Computed values

## single W-for-Rh substitution 0.8 Å deep in Si-terminated RhSi(011) (MnP prototype), unit cell with b < a < c
rev-vdW-DF2 results
remark: this method missed its lab check on pure metals
E_f(W_Rh) with respect to solid W and Rh: 2.86 eV
segregation energy ΔE_seg referenced to a like site 3.3 Å beneath the surface (negative values favour this site): 0.44 eV